With r2SCAN on HSE06 geometries, we obtain for a Zr-on-Si substitution next to a S-on-O substitution in quartz (SiO2) [P3_221] (charge -1, spin 1/2, about C1 symmetry, nucleus: Zr with 3 O at 1.97 to 2.00 Å and 1 S at 2.47 Å, part of the defect and with the most spin) (remark: hardly checked against measurements for such a metal; much of the isotropic part may be the PAW potential's error; the isotropic part is numerically unsure by about 3 MHz; the orbital term is left out, and may be large; the isotropic part lacks core polarization; in a test radical the isotropic part was over 25% off the all-electron value) an isotropic component of the ⁹¹Zr hyperfine tensor of -201 MHz.